Simulation summary

## adsorbed CH on Ru(0001) with preadsorbed N at 3.9 atoms/nm², 1.02 nm² surface supercell
rev-vdW-DF2 results
remark: the search may have missed a lower arrangement of the layer
net atoms-in-molecules (AIM) charge of the adsorbate: -0.41 e
work function change upon adsorption, ΔΦ: -0.15 eV
highest harmonic vibrational frequency of the adsorbate: 3017 cm⁻¹

## adsorbed CH3OH on Mo(110) with preadsorbed Br at 5.3 atoms/nm², 1.12 nm² surface supercell
rev-vdW-DF2 results
remark: the layer rearranges into a higher form than its reference, and a lower one may exist
net atoms-in-molecules (AIM) charge of the adsorbate: 0.00 e
work function change upon adsorption, ΔΦ: -0.52 eV
highest harmonic vibrational frequency of the adsorbate: 3533 cm⁻¹